Crystal, Symmetry, System, Theory, Remark, Formation energy [eV]
ZrTi4Se10, P-3m1, "neutral Ti vacancy (site 1 of 2), 45-atom cell, from the pure elements", r²SCAN+D3(BJ), -, 6.77
CaIn2TiO6, R3, "neutral titanium vacancy (V_Ti), pure-element reservoirs, 40-atom supercell", r²SCAN+D3(BJ), -, 16.48
Ba2CdTe3, Pnma, "neutral tellurium vacancy (V_Te) (site 3 of 3), pure-element reservoirs, 48-atom supercell", r²SCAN+D3(BJ)-ATM, doubtful: it includes the strain energy of another functional's geometry, 2.61
Sc2Se, P-3m1, "neutral scandium interstitial (Sc_i), Se-rich environment, 27 atoms per supercell", r²SCAN+SOC, doubtful: it includes the strain energy of another functional's geometry, 3.81
ZrCuGa, Imm2, "neutral zirconium vacancy (V_Zr) (site 2 of 2), pure-element reservoirs, 24-atom supercell", r²SCAN+SOC, doubtful: it includes the strain energy of another functional's geometry, 3.36
Ag14GaSn, Amm2, "neutral silver vacancy (V_Ag) (site 6 of 7), pure-element reservoirs, 32-atom supercell", r2SCAN, -, 0.34
SiGe, P63mc, "neutral silicon vacancy (V_Si) (site 2 of 3), Ge-rich environment, 36 atoms per supercell", MACE-MPA-0 (machine-learned potential), -, 2.72
Ti3Te, Pm-3n, "neutral tellurium vacancy (V_Te), Ti-rich environment, 32 atoms per supercell", HSE06, doubtful: it includes the strain energy of another functional's geometry, 3.11
InB4Sb5, Cm, "neutral antisite indium on the antimony sublattice (In_Sb) (next to 3 B), pure-element reservoirs, 30-atom supercell", PBEsol, -, 0.61
MgY4Ag5, P4/mmm, "neutral silver vacancy (V_Ag) (site 1 of 3), pure-element reservoirs, 40-atom supercell", PET-MAD-S 1.6 (machine-learned potential), -, 1.36
TiNiSi4, C2/m, "neutral antisite titanium on the nickel sublattice (Ti_Ni), pure-element reservoirs, 36-atom supercell", LDA, doubtful: it includes the strain energy of another functional's geometry, 1.79
MoPd9Ag2, P4/mmm, "neutral palladium vacancy (V_Pd) (site 2 of 4), pure-element reservoirs, 24-atom supercell", BEEF-vdW, doubtful: it includes the strain energy of another functional's geometry, 0.77
Ru3CoNi2Al6, Amm2, "neutral ruthenium vacancy (V_Ru) (next to 8 Al, 1 Ni and 5 Ru), pure-element reservoirs, 24-atom supercell", r2SCAN, -, 1.53
Y6ZnGeN8, P-42m, "neutral antisite zinc on the yttrium sublattice (Zn_Y) (site 3 of 3), pure-element reservoirs, 32-atom supercell", HSE06, doubtful: it includes the strain energy of another functional's geometry, 5.32
Mg2FeRh4Ge, P4/mmm, "neutral Mg vacancy (site 2 of 2), 32-atom cell, from the pure elements", r²SCAN+rVV10, -, 2.70
Cs4HCl2Br, P2/m, "neutral chlorine vacancy (V_Cl) (site 2 of 2), pure-element reservoirs, 32-atom supercell", LDA, doubtful: it includes the strain energy of another functional's geometry, 4.61
Ru3IrCu2Al6, P4mm, "neutral antisite copper on the iridium sublattice (Cu_Ir), pure-element reservoirs, 48-atom supercell", PET-MAD-S 1.6 (machine-learned potential), -, 1.43
AuAgCu2, Pmmm, "neutral copper vacancy (V_Cu), pure-element reservoirs, 32-atom supercell", r2SCAN, -, 0.41
In5AlAs6, P-1, "neutral In vacancy (site 1 of 3), 36-atom cell, from the pure elements", PET-OMAD-S (machine-learned potential), -, 0.95
Hf2WGa2, P4/mbm, "neutral W-on-Hf antisite, 30-atom cell, from the pure elements", PBEsol, -, 1.20
CuTe2Se2, P-1, "neutral antisite selenium on the tellurium sublattice (Se_Te), pure-element reservoirs, 30-atom supercell", PBEsol, -, 0.06
TaNbC2, P-6m2, "neutral interstitial nitrogen (N_i), pure-element reservoirs, 32-atom supercell", HSE06, doubtful: it includes the strain energy of another functional's geometry, 1.77
NiAl2O4, Imma, "neutral interstitial lithium (Li_i), pure-element reservoirs, 28-atom supercell", HSE06, doubtful: it includes the strain energy of another functional's geometry, 2.02
MoPt9Cu2, P4/mmm, "neutral antisite platinum on the copper sublattice (Pt_Cu), pure-element reservoirs, 48-atom supercell", OFR2, doubtful: it includes the strain energy of another functional's geometry, 0.49